{"formula": "acid hydrolysis of the Si–C bond in the low-k organosilicate cluster model SiF₃-CH₃ by aqueous H₃O⁺", "case": "no further explicit waters, etchant at 1 mol/L, direct path with no adduct", "xc": "r²SCAN-D4/SMD//B3LYP-D4", "remark": "this method missed its lab check; with so few waters the separated reactants lie too high, so the etchant seems too reactive", "overall free-energy barrier ΔG‡ (25 °C, largest climb from the reactants or any earlier minimum) [kJ mol⁻¹]": 175.7, "log10 k (Eyring, per bond, k in s⁻¹, 25 °C, 1 M etchant)": -18.0}
{"formula": "clean (110)-oriented AlAs surface", "case": "reaction N (adatom) + As (top layer) → N (top layer) + As (adatom) (an adatom's exchange into the top layer), lateral cell area of 1.36 nm²", "xc": "transition-state theory on rev-vdW-DF2//r²SCAN+rVV10", "remark": "not checked against measurements; a lower path may exist", "lg(k/s⁻¹) at 400 °C": 11.0, "lg(k/s⁻¹) at 550 °C": 11.3, "lg(k/s⁻¹) at 700 °C": 11.5}
{"formula": "near-interfacial V_O defect with one F atom added, a-HfO₂ on a-In₃GaZn₂O₈", "case": "5.1 Å from interface 1 on the amorphous HfO₂ side", "xc": "HISS", "remark": "one site in one model; shallow levels aren't counted", "stable defect charge from VBM to CBM of amorphous In₃GaZn₂O₈ [e]": 1}
{"formula": "S-covered Al(110) at a coverage of 8.9 S atoms/nm², starting from the clean surface", "case": "A = 0.90 nm² per surface cell", "xc": "r²SCAN+rVV10", "remark": "a rebuilt layer, which a real surface needn't reach", "mean QTAIM (Bader) atomic charge of added S bonded to 3 Al [e]": -1.60, "mean S-Al bond distance for added S coordinated to 3 Al [Å]": 2.348}
{"formula": "Al-doped monoclinic Hf₀.₅Zr₀.₅O₂ (P21/c) with Al on 12.5% of cation sites and charge-compensating vacancies on 3.12% of O sites", "case": "εxx = εyy = -2% referred to the polar phase's (001) plane, this phase's own lowest-energy orientation, one SQS realization, Hf₁₄Zr₁₄Al₄O₆₂", "xc": "r²SCAN+rVV10", "effective coordination number around O": 3.2, "mean bond length around O [Å]": 2.074}
{"formula": "amorphous ternary oxide containing gallium and zinc in a mole ratio of 5 to 1", "case": "Ga atom (bonded to 5 O and 1 H; to 4 O without the defect; 1.84 Å from the defect) at an O vacancy holding one H (charge +1; as H on metal; the missing O was bonded to 3 Ga; nearest metals Ga at 1.8 Å, Ga at 2.0 Å, Ga at 2.0 Å, Zn at 3.2 Å and Ga at 3.4 Å)", "xc": "r2SCAN meta-GGA", "remark": "not checked against measurements; a learned potential made the glass; includes a lasting rearrangement of the glass; without the cell's charged background, about 0.2 eV higher per unit of positive charge; with the core hole its sign may differ", "initial-state Ga 1s core-level binding energy shift relative to the Ga average in the defect-free film [eV]": 0.43, "initial-state Ga 1s core-level binding energy shift relative to the same atom in the defect-free structure [eV]": 0.53}
{"formula": "gas-phase reaction Sn(OEt)4 + H2S → Sn(OEt)3(SH) + EtOH", "xc": "ωB97M-V//PBE0-D3(BJ)", "remark": "not checked against measurements; the barrier from the reactants' complex may be much higher", "apparent enthalpy barrier of the single step at 298 K, relative to infinitely separated reactants [kJ mol⁻¹]": 3.9, "GTS − ΣG(separated reactants) at 298 K and 1 bar, one step [kJ mol⁻¹]": 54, "GTS − ΣG(separated reactants) at 500 K and 1 bar, one step [kJ mol⁻¹]": 87, "GTS − ΣG(separated reactants) at 700 K and 1 bar, one step [kJ mol⁻¹]": 119}
{"formula": "Mo(110) (clean surface)", "case": "ordered monolayer of the phosphonic acid C6H6F9O3P (R-PO(OH)2 → RPO3H* + ½ H2, R = 1H,1H,2H,2H-perfluorohexyl), 3.58 molecules/nm², 1 per cell", "xc": "optB88-vdW on rev-vdW-DF2 geometries", "remark": "not checked against measurements; noisy by about 0.05 eV", "surface work function prior to functionalisation [eV]": 4.85}
{"formula": "gas-phase ion-pair formation e⁻ + guan → (CH3)2CHNCNCH(CH3)2⁺ + NMe2⁻ + e⁻", "case": "parent molecule: the neutral radical of the N,N'-diisopropyl-2-dimethylamidoguanidinato ligand", "xc": "r²SCAN-D4//ωB97X-D3(BJ)", "remark": "not checked against measurements", "thermochemical threshold at 0 K [eV]": 8.35}
{"formula": "reaction Ru(CH2CHCH2)2(cod)* → Ru(CH2CHCH2)(cod)* + CH2CHCH2* on Ru(0001)", "case": "cod: 1,5-cyclooctadiene", "xc": "harmonic transition-state theory on RPBE//rev-vdW-DF2", "remark": "it probably has a faster way to split; only an estimate, as no saddle converged", "log10 kb (s⁻¹ per site, unit coverages) at 300 °C": -3.7, "base-10 logarithm of the reactive sticking coefficient at 300 °C": -11.2}
{"formula": "cubic diamond (carbon)", "case": "Ru on a lattice site, μ_tot(q = 0) = 0 μB, μ_tot(q = -1) = 1 μB", "xc": "DD-r²SCAN", "remark": "such barriers missed their lab check, and real ones can be far lower", "ΔEb for e⁻ capture (Marcus), initial charge state 0 [eV]": 0.03}
{"formula": "low-density a-InGaZnO₄ (ρ = 4.75 g/cm³)", "case": "O atom (bonded to 2 Ga and 1 Zn; 2.82 Å from the defect) (the higher in coupling of 2 such) at an O vacancy (charge 0; the missing O was bonded to 1 In, 1 Ga and 1 Zn; nearest metals Ga at 1.5 Å, In at 1.9 Å, Zn at 2.2 Å, Ga at 3.3 Å and Ga at 3.4 Å)", "xc": "HSE06 on r²SCAN geometries", "remark": "such values missed their lab check; a learned potential made the glass", "C_Q (e²qQ/h) of ¹⁷O [MHz]": 5.38}
{"formula": "amorphous 1:3:6 indium-gallium-zinc oxide", "case": "Zn atom (with a share of the trapped electrons; neighbours O at 1.99, 2.13 and 2.22 Å; nearest metal Zn at 2.51 Å; 2.69 Å from the defect) at interstitial H (charge -1; as a hydroxyl; nearest metals Zn at 2.5 Å, Zn at 2.6 Å, Zn at 2.7 Å, Ga at 2.8 Å and Ga at 2.8 Å)", "xc": "r2SCAN meta-GGA", "remark": "not checked against measurements; a learned potential made the glass; metals trap two of the electrons, and in HSE06 such forms are almost never as stable as charge +1; without the cell's charged background, about 0.2 eV higher per unit of positive charge; with the core hole its sign may differ", "initial-state Zn 1s core-level binding energy shift relative to the Zn average in the defect-free film [eV]": 0.97, "initial-state Zn 1s core-level binding energy shift relative to the same atom in the defect-free structure [eV]": 1.07}
{"formula": "gas-phase dissociative electron attachment e⁻ + Ga(vinyl)3 → Ga(vinyl)2 + C2H3⁻", "xc": "r²SCAN-D4//ωB97X-D3(BJ)", "remark": "not checked against measurements", "thermochemical threshold at 0 K [eV]": 2.92}
{"formula": "the aqueous reaction H2O + H8Si4 (SMILES [SiH2]1[SiH2][SiH2][SiH2]1) → SiH2(OH)(SiH2SiH2SiH3)", "case": "undissociated molecules at 1 mol/L in pure water, no explicit solvent", "xc": "ωB97M-V/SMD//B3LYP-D4", "remark": "checked against only a few measurements", "change in Gibbs energy on reaction at 25 °C [kJ mol⁻¹]": -95.0, "Eel(products) − Eel(reactants) [kJ mol⁻¹]": -118.6}
{"formula": "InGaZnO₄:Ti (R3m) at a doping concentration of 7.7×10²⁰ cm⁻³ (6.25% of Ga replaced)", "case": "crystal with separate Ga and Zn layers, neutral dopants in a periodic supercell, undoped r2SCAN lattice parameters, without SOC", "xc": "r2SCAN meta-GGA", "remark": "not checked against measurements", "mean energy of the second-lowest Ti d level in the conduction band (above the valence band edge) [eV]": 3.78, "bottom of the second-lowest Ti d level in the conduction band (above the valence band edge) [eV]": 3.69, "top of the second-lowest Ti d level in the conduction band (above the valence band edge) [eV]": 3.86, "filling of the second-lowest Ti d level in the conduction band [%]": 0.0, "share on Ti of the second-lowest Ti d level in the conduction band [%]": 67}
{"formula": "the reaction Rh(C2H4)2(Cp)* → Rh(cyclo[CCHCHCHCH])(C2H4)2* + H* on Rh(111) precovered with 5.7 NH per nm²", "case": "1.57 nm² cell", "xc": "harmonic transition-state theory on RPBE//rev-vdW-DF2", "remark": "may be too fast, as any rise to the separated fragments isn't counted; the reactant is unbound in this method, so this means little", "log10(k1/s⁻¹), forward step, T = 200 °C": -1.1, "log10(k1/s⁻¹), forward step, T = 300 °C": 1.4, "log10(k1/s⁻¹), forward step, T = 400 °C": 3.1}
{"formula": "the aqueous cleavage of the Si-O bond of Si(C3H7)(OH)2-OSiH3 (a cluster model of a low-k film or a silane's monolayer) by acid hydrolysis with H3O⁺", "case": "3 further explicit waters, etchant at 1 mol/L, associative path", "xc": "LC-ωPBE-D3(BJ)/SMD//B3LYP-D4", "remark": "this method missed its lab check; in ωB97M-V/SMD it lies below a neighboring minimum, so is no barrier from that side; probably too high, as the hydronium must stay beside the bond", "ΔG(separated reactants → TS1) for Si-O formation with 2 H transfers at 25 °C [kJ mol⁻¹]": 89.8}
{"formula": "Ga3≡N• dangling bond near the SiO₂/polar Al₀.₂₅Ga₀.₇₅N interfaces", "case": "N-face Al₀.₂₅Ga₀.₇₅N(0001̄)/SiO₂, interface no. 2, 1.1 Å on the Al₀.₂₅Ga₀.₇₅N side", "xc": "HSE06 hybrid DFT", "remark": "one site in one model; the defect moves or rebonds away from this site; not converged with the cell's size; this method failed its lab check on Si and SiC; includes rebonding", "offset ΔQ of the potential energy minima in the configuration coordinate diagram, +1/0 [amu^½ Å]": 15.0}
{"formula": "rocksalt magnesium monoxide", "case": "P replacing O, defect charge -1, concentration 1e20 cm⁻³, carrier-phonon scattering not included", "xc": "HSE06 (partly with r²SCAN force constants) + T-matrix and Boltzmann transport", "remark": "the same calculation in r2SCAN missed its lab check on dopants that give free carriers; the defect's scattering is probably a little low", "relative reduction in κph (300 K) [%]": 29, "added lattice thermal resistivity Δ(1/κL) at 300 K [m K/kW]": 7.3}
{"formula": "Si(100)-(2×1), with one Cl on each dimer atom", "case": "C atom (in C3H6O2; bonded to 2 O and C, and to Si of the surface) of reacted EtCOOH (inserted into a surface Si-Si bond), coverage 0.85 per nm²", "xc": "r²SCAN ΔSCF on r²SCAN+rVV10 geometries", "remark": "other products may be lower", "C 1s binding energy (referenced to the vacuum level of the adsorbate-free surface, calibrated to one measured line) [eV]": 292.42}
{"formula": "gaseous BCl(NH2)2", "case": "name: diaminochloroborane", "xc": "ωB97X-D3(BJ)", "zero-point energy [eV]": 1.617, "ω_min (harmonic) [cm-1]": 321, "max. harmonic vib. freq. [cm-1]": 3752}
{"formula": "aqueous oxidation of the Ge-Ge bond of GeH2(GeH3)-GeH3 (a cluster model of germanium) by H2O2 with NH3", "case": "+3 explicit H2O, [preassociated etchant] = 1 M, one-step oxidation", "xc": "r²SCAN-D4/SMD//B3LYP-D4", "remark": "this method missed its lab check; ωB97M-V's barriers for Ge and SiGe are far above those from measured etch rates", "overall free-energy barrier ΔG‡ (25 °C, largest climb from the reactants or any earlier minimum) [kJ mol⁻¹]": 103.5, "per-bond log10 TST rate (rate in s⁻¹) for 1 M preassociated etchant at T = 25 °C": -5.3}
{"formula": "adsorbed Si₃H₈ + adsorbed F → adsorbed SiH₃SiH₂SiH₂ + adsorbed HF on Si-terminated NbSi₂(101̄2)", "xc": "harmonic transition-state theory on RPBE//rev-vdW-DF2", "remark": "a lower path, on which other bonds change too, may exist; only an estimate, as no saddle converged", "log10(kf/s⁻¹) at 200 °C, per site at unit coverages": -3.0, "log10(kf/s⁻¹) at 300 °C, per site at unit coverages": -0.1, "log10(kf/s⁻¹) at 400 °C, per site at unit coverages": 1.9, "log10 kb (s⁻¹ per site, unit coverages) at 300 °C": 2.7}
{"formula": "beta-Ga2O3", "sg": "C2/m", "case": "Mn on Ga's site, on the Ga site with 6 O neighbours at a mean 2.00 Å, net spin 4 μB at charge 0 and 5 μB at charge -1", "xc": "HSE06 hybrid DFT", "remark": "the host also self-traps holes; such barriers missed their lab check, and real ones can be far lower", "Marcus-theory energy barrier to hole capture, initial charge -1 [eV]": 0.68}
{"formula": "wet-etch step in which aqueous HF₂⁻ breaks the Si-O bond of the SiO₂ cluster model Si(OH)₃-OSiF₃", "case": "with 3 extra explicit water molecules and 1 M etchant, via an associative route", "xc": "ωB97M-V/C-PCM//B3LYP-D4", "remark": "this method missed its lab check", "relative Gibbs energy of the pre-reactive complex (25 °C, separated reactants as zero) [kJ mol⁻¹]": -0.1, "Gibbs free energy of the first transition state (Si-F bond formation) relative to the separated reactants at 25 °C [kJ mol⁻¹]": 30.4, "Gibbs free energy of the intermediate (adduct) relative to the separated reactants at 25 °C [kJ mol⁻¹]": -2.0, "relative Gibbs energy of TS2 (Si-O cleavage and H transfer, 25 °C, separated reactants = 0) [kJ mol⁻¹]": 27.9, "Gibbs free energy of the product complex relative to the separated reactants at 25 °C [kJ mol⁻¹]": 10.3}
{"formula": "neutral Nb atom interacting with a neutral Rh atom in vacuum", "case": "spin-polarized (unrestricted), lowest state found", "xc": "scalar-relativistic PBE0", "remark": "unlike r2SCAN's", "net number of unpaired electrons at 0.45 Å": 2}
{"formula": "interstitial H near the Si₃N₄/GaN interfaces on both polar faces", "case": "5.4 Å into the GaN from interface 2, the N face, (000-1), of GaN against Si3N4, bonded to 1 Ga + 1 N at charge +1, bonded to 3 Ga at charge -1", "xc": "r2SCAN meta-GGA", "remark": "one site in one model; shallow levels aren't counted", "lowest-energy charge state with the Fermi level at the GaN valence band edge [e]": 1, "equilibrium charge state with EF at the conduction band edge of GaN [e]": -1}
{"formula": "Zr₅AgSb₃", "sg": "P6₃/mcm", "case": "relaxed using the r2SCAN functional", "xc": "HSE06 + Boltzmann transport with a constant mean free path", "remark": "the same calculation in r2SCAN missed its lab check; so anisotropic that a polycrystal's value can lie far from the mean", "ordinary Hall effect (OHE) coefficient in a weak a-axis magnetic field at 295 K (negative for electrons) [×10⁻¹⁰ m³/C]": 0.138, "ordinary Hall coefficient R0 in the low-field limit (T = 295 K, H ∥ c, negative for electrons) [×10⁻¹⁰ m³/C]": -33.6, "ordinary ⟨RH⟩ (295 K, B → 0, orientation average) [×10⁻¹⁰ m³/C]": -11.1}
{"formula": "gaseous WH2Cl2⁺", "case": "cation of: dichlorodihydridotungsten", "xc": "ωB97M-V//ωB97X-D3(BJ)", "spin multiplicity of the lowest electronic state": 2}
{"formula": "the gas-phase reaction RuOF2 → RuOF + F", "xc": "rev-vdW-DF2//PBE0-D3(BJ)", "remark": "not checked against measurements; a ground state's spin is unsure", "reaction enthalpy at 298 K [kJ mol⁻¹]": 463.5}
{"formula": "amorphous SiO₂ film surface with an areal OH density of 4.1/nm²", "case": "reaction SiMe(NMe2)3 → SiC7H21N3(H)* (in which the surface's O-H bond parts, with what it took from the surface in brackets; SiMe(NMe2)3 = tris(dimethylamino)(methyl)silane), slab cell with a surface area of 1.45 nm²", "xc": "r²SCAN+rVV10", "remark": "this method missed its lab check on barriers; one patch of a glass that a learned potential made; the reference surface relaxed to a lower form; the slab has a lower form", "ΔE‡ relative to the separated reactants [eV]": -0.99}